First-principles data

| formula | space group | system | theory | remark | result |
|---|---|---|---|---|---|
| K2NiF4-type dibarium stannate | - | C at the O position (C(O)) (next to 1 Sn), 5% C-doped | HSE06 | - | cell parameter a 4.171 Å; lattice parameter c 13.36 Å; average distance from the dopant site to its nearest neighbor 2.177 Å; change in cell volume per atom 1.654 % |
| PbSnSTe | C2/m | - | GGA-PBEsol | - | average volume per atom 28.0 Å3/atom |
| Al4Se4TeS | Pmm2, no. 25 | - | r²SCAN | doubtful | effective mass of electrons 0.50 m_0 |
| VNbO4(001) | C2/m, no. 12 | 18.7 Å thin film | HISS | - | net spin moment 0.33 μ_B/atom |
| LaTaO4 (lanthanum orthotantalate) | I41/a, no. 88 | (101)-oriented surface, 9.7 Å thin film | rSCAN | doubtful: it includes the strain energy of another functional's geometry | surface energy γ 1.05 J/m^2 |
| Fe13Co3 | P4/mmm, no. 123 | - | PET-OMat-S (machine-learned potential) | - | elastic stiffness c44 110.2 GPa; Poisson's ratio (Hill) 0.261; longitudinal wave speed cL in a polycrystal 5.792 km/s; transverse elastic wave velocity in the polycrystal 3.293 km/s; θD from elastic constants 482.9 K |
| Mg5La4Y | P4/mmm, no. 123 | - | HSE06 | - | theoretical bandgap 0.00 eV |
| Sc3Ru2Ir(10-10) | P-3m1, no. 164 | 11.7 Å thin film | MS-PBEl | doubtful: it includes the strain energy of another functional's geometry | surface energy γ 2.26 J/m^2 |
| Ti2RuCoSi2(100) | Pmn21, no. 31 | 3.8 Å thin film | r²SCAN+rVV10 | - | electron work function 4.12 eV |
| CdHg3ZnTe5(11-20) | R3m, no. 160 | 4.5 Å thin film | r²SCAN | - | surface energy γ 0.15 J/m^2 |
| TiTaMoRh | F-43m | Fe substituting for Mo, 1 in 8 | HSE06 | doubtful: it includes the strain energy of another functional's geometry | substitution energy 0.97 eV |
| ordered In0.5Al0.5S(100) | C2, no. 5 | 5.0 Å thin film | HSE06 | - | theoretical minimum direct band gap 3.669 eV |
| Cd4HgSTe4(11-20) | R3m, no. 160 | 4.5 Å thin film | GGA-PBEsol | - | surface energy γ 0.20 J/m^2 |
| MgCd2SSe2 | Immm | (100) surface, 7.8 Å film | r²SCAN | - | CBM depth below vacuum 4.59 eV |
| Cu6MnWSe8 | P-4m2 | P substituting for Se (next to 3 Cu and 1 Mn), 1 in 16 | r²SCAN | - | cell parameter a 7.886 Å; lattice parameter c 5.592 Å; average of the 4 shortest interatomic distances from the doping site 2.251 Å; change in cell volume per atom -0.346 % |
| Zr2Pd4ZnAl | P-3m1, no. 164 | Co at the Pd position (Co(Pd)) (next to 4 Pd, 3 Zn and 4 Zr), 1 of 16 replaced | r²SCAN+rVV10 | - | substitution energy 1.24 eV |
| YPtZnAl2 | I4mm, no. 107 | neutral Y monovacancy (V(Y)), 25 atoms/cell | GGA-PBEsol | - | N(E) within ~0.4 eV of EF 0.495 states/eV per atom |
| Pt5Ag3 | C2/m, no. 12 | Cu at the Ag position (Cu(Ag)) (site 1 of 2), 1 of 9 replaced | r²SCAN+SOC | - | N(E) within ~0.4 eV of EF 0.817 states/eV per atom |
| MgZrZn2 | - | (110)-cut slab, ~12 Å thick, outermost Mg replaced by Ag | HSE12s | - | theoretical bandgap 0.00 eV |
| AuZn | P213 | (001) surface, 7.5 Å film | HSE06 | - | electron work function 4.66 eV |
| Ge3Si3N8 | P3 | neutral Li interstitial, 28-atom cell | r²SCAN | - | maximum host-atom displacement 0.180 Å |
| V2SiO5 | I41/amd, no. 141 | Cd at the vanadium position (Cd(V)), 1 of 8 replaced | LDA+U | - | total magnetic moment per cell 13 Bohr magnetons; highest spin moment of any atom 1.990 Bohr magnetons |
| ordered AlP0.5As0.5 | R3m, no. 160 | neutral As antisite on the P site (As(P)) (site 4 of 4), 48-atom supercell, referenced to the pure elements | LDA | doubtful: it includes the strain energy of another functional's geometry | E_f 0.17 eV |
| Sc4Co3Ga | P4/mmm, no. 123 | - | BEEF-vdW | - | N(E) within ~0.4 eV of EF 0.505 states/eV per atom; spin polarization near the Fermi level 17.60 %; highest spin moment of any atom 0.594 Bohr magnetons |